Calculated properties

amorphous InGaZnO₄ quenched at 3 K/ps, O atom (bonded to 2 In and 2 Zn; 3.08 Å from the defect) at an O vacancy holding one H (charge -1; as H on metal; the missing O was bonded to 2 Ga and 2 Zn; nearest metals Zn at 1.3 Å, Zn at 1.6 Å, Ga at 2.3 Å, In at 2.8 Å and Ga at 3.2 Å) | LAK on r2SCAN geometries (remark: such values missed their lab check; a learned potential made the glass; it may ionize in a larger cell; metals trap two of the electrons, and in HSE06 such forms are almost never as stable as charge +1; the sign means little, as η is near 1) | ¹⁷O quadrupole coupling constant (C_Q): -2.47 MHz
a-In-Zn-O (cation ratio In:Zn = 1:3), O atom (bonded to 1 In and 3 Zn; 3.26 Å from the defect) at an O vacancy holding one H (charge -1; as H on metal; the missing O was bonded to 1 In and 3 Zn; nearest metals Zn at 1.5 Å, Zn at 1.8 Å, In at 2.0 Å, Zn at 2.5 Å and Zn at 3.1 Å) | HSE06 on r2SCAN geometries (remark: such values missed their lab check; a learned potential made the glass; it may ionize in a larger cell; metals trap two of the electrons, and in HSE06 such forms are almost never as stable as charge +1; the sign means little, as η is near 1) | ¹⁷O quadrupole coupling constant (C_Q): 3.25 MHz
a-InGaZnO (In:Ga:Zn = 4:2:3), O atom (bonded to 1 In, 1 Ga and 1 Zn at 1.80 to 2.06 Å), non-defective cell, melt-quench realization 6 | r2SCAN (remark: such values missed their lab check; a learned potential made the glass) | ¹⁷O quadrupole coupling constant (C_Q): 4.69 MHz | quadrupolar asymmetry: 0.39
a-In-Ga-O (cation ratio In:Ga = 1:1), O atom (bonded to 2 In and 1 Ga; 2.60 Å from the defect) at interstitial H (charge -1; as H on metal; nearest metals Ga at 1.6 Å, In at 1.8 Å, Ga at 3.3 Å, In at 3.3 Å and In at 3.5 Å) | LAK on r2SCAN geometries (remark: such values missed their lab check; a learned potential made the glass; usually not the lowest form at this charge; includes a lasting rearrangement of the glass) | ¹⁷O quadrupole coupling constant (C_Q): 5.52 MHz
amorphous In-Zn oxide (In:Zn = 1:1), O atom (of a hydroxyl; neighbours Zn at 2.04 Å (which has 4 O), Zn at 2.12 Å (4 O), Zn at 2.21 Å (5 O); H at 0.972 Å; 0.97 Å from the defect) at interstitial H (charge -1; as a hydroxyl; nearest metals Zn at 2.4 Å, Zn at 2.6 Å, Zn at 2.7 Å, Zn at 2.7 Å and Zn at 2.9 Å) | r2SCAN (remark: such values missed their lab check; a learned potential made the glass; it may ionize in a larger cell; metals trap two of the electrons, and in HSE06 such forms are almost never as stable as charge +1; includes a lasting rearrangement of the glass) | ¹⁷O quadrupole coupling constant (C_Q): -5.87 MHz | quadrupolar asymmetry: 0.78
a-InGaZnO (In:Ga:Zn = 10:1:1), O atom (bonded to 4 In; 2.65 Å from the defect) at an O vacancy holding one H (charge -1; as H on metal; the missing O was bonded to 3 In; nearest metals In at 2.1 Å, In at 2.2 Å, In at 2.3 Å, In at 2.6 Å and In at 3.6 Å) | LAK on r2SCAN geometries (remark: such values missed their lab check; a learned potential made the glass; it may ionize in a larger cell; metals trap two of the electrons, and in HSE06 such forms are almost never as stable as charge +1) | ¹⁷O quadrupole coupling constant (C_Q): 1.71 MHz
a-InGaZnO (In:Ga:Zn = 5:1:6), O atom (bonded to 1 In and 3 Zn at 1.94 to 2.05 Å), non-defective cell, melt-quench realization 4 | r2SCAN (remark: such values missed their lab check; a learned potential made the glass) | ¹⁷O quadrupole coupling constant (C_Q): -3.51 MHz | quadrupolar asymmetry: 0.57
a-InGaZnO (In:Ga:Zn = 1:1:2), O atom (bonded to 2 In and 2 Zn at 2.04 to 2.17 Å), non-defective cell, melt-quench realization 1 | HSE06 on r2SCAN geometries (remark: such values missed their lab check; a learned potential made the glass) | ¹⁷O quadrupole coupling constant (C_Q): -4.26 MHz
a-In-Ga-O (cation ratio In:Ga = 2:1), O atom (bonded to 1 In and 2 Ga; 3.02 Å from the defect) at an O vacancy (charge 0; the missing O was bonded to 2 In and 1 Ga; nearest metals In at 1.7 Å, In at 1.7 Å, Ga at 2.6 Å, Ga at 3.1 Å and Ga at 3.3 Å) | LAK on r2SCAN geometries (remark: such values missed their lab check; a learned potential made the glass; it may ionize in a larger cell) | ¹⁷O quadrupole coupling constant (C_Q): 4.85 MHz
a-InGaZnO (In:Ga:Zn = 4:1:1), O atom (bonded to 3 In and 1 Zn; 3.21 Å from the defect) at interstitial H (charge -1; as H on metal; nearest metals In at 1.8 Å, In at 1.9 Å, Zn at 3.1 Å, In at 3.3 Å and Ga at 3.3 Å) | r2SCAN (remark: such values missed their lab check; a learned potential made the glass; usually not the lowest form at this charge; the sign means little, as η is near 1) | ¹⁷O quadrupole coupling constant (C_Q): -1.91 MHz | quadrupolar asymmetry: 0.94
amorphous-phase Ga₂O₃, O atom (bonded to 3 Ga at 1.92 to 2.03 Å), non-defective cell, melt-quench realization 2 | HSE06 on r2SCAN geometries (remark: such values missed their lab check; a learned potential made the glass) | ¹⁷O quadrupole coupling constant (C_Q): 3.49 MHz
a-InGaZnO (In:Ga:Zn = 3:1:1), O atom (bonded to 3 In; to 4 In without the defect; 1.74 Å from the defect) at an O vacancy (charge +2; the missing O was bonded to 3 In; nearest metals In at 2.2 Å, In at 2.2 Å, In at 2.7 Å, In at 3.4 Å and In at 3.6 Å) | r2SCAN (remark: such values missed their lab check; a learned potential made the glass; includes a lasting rearrangement of the glass) | ¹⁷O quadrupole coupling constant (C_Q): 6.17 MHz | quadrupolar asymmetry: 0.66
a-InGaZnO (In:Ga:Zn = 5:1:3), O atom (bonded to 3 In and 1 Zn; 3.08 Å from the defect) at an O vacancy holding two H (charge 0; as two H on metals; the missing O was bonded to 3 In and 1 Zn; nearest metals In at 1.9 Å, In at 2.5 Å, In at 2.5 Å, Zn at 2.6 Å and In at 3.6 Å) | LAK on r2SCAN geometries (remark: such values missed their lab check; a learned potential made the glass) | ¹⁷O quadrupole coupling constant (C_Q): -3.01 MHz
amorphous In-Ga-Zn oxide (In:Ga:Zn = 2:1:2), O atom (neighbours In at 2.09 Å (which has 5 O), In at 2.12 Å (4 O), In at 2.23 Å (6 O), In at 2.47 Å (7 O); 2.52 Å from the defect) at an O vacancy (charge 0; the missing O was bonded to 3 In; nearest metals In at 1.8 Å, In at 1.9 Å, In at 2.5 Å, In at 3.2 Å and Zn at 3.5 Å) | r2SCAN (remark: such values missed their lab check; a learned potential made the glass) | ¹⁷O quadrupole coupling constant (C_Q): 2.49 MHz | quadrupolar asymmetry: 0.05
amorphous In-Ga-Zn oxide (In:Ga:Zn = 2:2:1), O atom (bonded to 2 In and 1 Ga at 1.90 to 2.10 Å), defect-free, quenched sample 5 | r2SCAN with semicore states (remark: such values missed their lab check; a learned potential made the glass) | ¹⁷O quadrupole coupling constant (C_Q): 4.85 MHz
a-InGaZnO (In:Ga:Zn = 1:1:4), O atom (bonded to 1 In, 1 Ga and 1 Zn at 1.83 to 2.14 Å), non-defective cell, melt-quench realization 3 | HSE06 on r2SCAN geometries (remark: such values missed their lab check; a learned potential made the glass) | ¹⁷O quadrupole coupling constant (C_Q): 5.41 MHz
a-InGaZnO (In:Ga:Zn = 3:1:2), O atom (bonded to 4 In; 3.90 Å from the defect) at an O vacancy (charge +2; the missing O was bonded to 2 In and 2 Zn; nearest metals Zn at 2.1 Å, In at 2.4 Å, In at 2.5 Å, Zn at 2.5 Å and In at 3.2 Å) | HSE06 on r2SCAN geometries (remark: such values missed their lab check; a learned potential made the glass) | ¹⁷O quadrupole coupling constant (C_Q): -3.27 MHz